FeB-type TiSi (space group Pnma), -1.2% uniaxial strain along [010] | SevenNet-0 (machine-learned potential) | energy relative to the unstrained structure: 0.671 meV atom⁻¹ | uniaxial normal stress (compression negative): -1.192 GPa
O2Zr (space group P42/nmc), -1.6% equibiaxial strain in (001) | rigid-ion Morse (force field) (remark: doubtful) | energy relative to the unstrained structure: 13.70 meV atom⁻¹ | half-trace of the in-plane stress tensor (compression negative): -12.80 GPa